Calculated properties

crystal	space group	theory	result	experimental value
layered LiRhO2	R-3m	r2SCAN+rVV10	density 6.35 g/cm3; E_compound − E_competing phases -15 meV per atom; atomisation energy per atom 4.74 eV atom⁻¹	-
LaCoN3	P21/m	r²SCAN	density 6.06 g/cm3; E_compound − E_competing phases 234 meV per atom; atomisation energy per atom 5.01 eV atom⁻¹; DOS at the Fermi level 0.39 per eV per atom	-
Ag4SnP10	R3m	r²SCAN	density 4.71 g/cm3; E_compound − E_competing phases 5 meV per atom; atomisation energy per atom 3.31 eV atom⁻¹; DOS at the Fermi level 0.02 per eV per atom	-
Pb7BeSn8Te16	Cm	HSEsol	density 7.16 g/cm3; E_compound − E_competing phases 38 meV per atom	-
La7ScTi8Sb8O48	P312	r²SCAN	density 5.47 g/cm3; E_compound − E_competing phases 27 meV per atom; atomisation energy per atom 5.95 eV atom⁻¹	-
Pb3TiO6	Cmc2_1	r²SCAN	density 8.21 g/cm3; E_compound − E_competing phases 105 meV per atom; atomisation energy per atom 4.74 eV atom⁻¹	-
orthorhombic europium manganite	-	r²SCAN	density 7.53 g/cm3; E_compound − E_competing phases -46 meV per atom; atomisation energy per atom 5.54 eV atom⁻¹; DOS at the Fermi level 1.10 per eV per atom	-
Tl9SmTe6	I4/m	r2SCAN+rVV10	density 8.73 g/cm3; E_compound − E_competing phases -7 meV per atom	-
Ba3Ga4O9	P-1	r²SCAN	density 5.17 g/cm3; E_compound − E_competing phases -19 meV per atom; atomisation energy per atom 5.22 eV atom⁻¹	-
NiCu3	Pm-3m	r²SCAN	density 9.30 g/cm3; E_compound − E_competing phases 32 meV per atom; atomisation energy per atom 4.05 eV atom⁻¹; DOS at the Fermi level 0.47 per eV per atom	-
Ta11RuSi24	C2	r²SCAN	density 8.95 g/cm3; E_compound − E_competing phases 27 meV per atom; atomisation energy per atom 6.16 eV atom⁻¹; DOS at the Fermi level 0.22 per eV per atom	-
InAsS4	I-4	r²SCAN	density 3.33 g/cm3; E_compound − E_competing phases 76 meV per atom; atomisation energy per atom 3.14 eV atom⁻¹	-
Sm5In2Te2	Cmce	r2SCAN+rVV10	density 7.68 g/cm3; DOS at the Fermi level 0.54 per eV per atom	-
Li2PtO2	Immm	r²SCAN	density 7.66 g/cm3; E_compound − E_competing phases 27 meV per atom; atomisation energy per atom 4.37 eV atom⁻¹	-
Fe7PtSe16	R-3	r²SCAN	density 7.81 g/cm3; E_compound − E_competing phases 92 meV per atom; atomisation energy per atom 3.53 eV atom⁻¹; DOS at the Fermi level 0.33 per eV per atom	-
GdFe2GeC	Cmcm	r²SCAN	density 8.15 g/cm3; E_compound − E_competing phases 32 meV per atom; atomisation energy per atom 5.31 eV atom⁻¹; DOS at the Fermi level 0.28 per eV per atom	-
Sb2Se3	P-3m1	r2SCAN+rVV10	density 5.77 g/cm3; E_compound − E_competing phases 22 meV per atom; atomisation energy per atom 3.01 eV atom⁻¹	Sb2Se3 (Pnma): cohesive energy = 2.82 eV per atom (heats of formation); Sb2Se3 (orthorhombic, Pnma): density = 5.81 g/cm³
Y3C	R-3m	vdW-DF3-opt2	density 4.66 g/cm3; DOS at the Fermi level 1.099 per eV per atom	-
Sr3Ni2In3	C2/m	r²SCAN	density 5.54 g/cm3; E_compound − E_competing phases 42 meV per atom; atomisation energy per atom 3.11 eV atom⁻¹; DOS at the Fermi level 0.48 per eV per atom	-
Mg2GeSiN4	I-4	r²SCAN	density 3.83 g/cm3; E_compound − E_competing phases 32 meV per atom; atomisation energy per atom 4.91 eV atom⁻¹	-
Sr3Fe2O5	Immm	r²SCAN	density 5.22 g/cm3; atomisation energy per atom 5.29 eV atom⁻¹	-
W5Si3-type pentavanadium trisilicide	-	r²SCAN	density 5.41 g/cm3; E_compound − E_competing phases 35 meV per atom; atomisation energy per atom 5.26 eV atom⁻¹; DOS at the Fermi level 0.51 per eV per atom	density = 5.3 g/cm³ (D8m)
Sr2Pt2Cu	Immm	r²SCAN	density 9.21 g/cm3; E_compound − E_competing phases -2 meV per atom; atomisation energy per atom 4.49 eV atom⁻¹; DOS at the Fermi level 0.31 per eV per atom	-
Ti4CuN2	Cmcm	r2SCAN+rVV10	density 5.63 g/cm3; E_compound − E_competing phases -2 meV per atom; atomisation energy per atom 6.07 eV atom⁻¹; DOS at the Fermi level 0.48 per eV per atom	-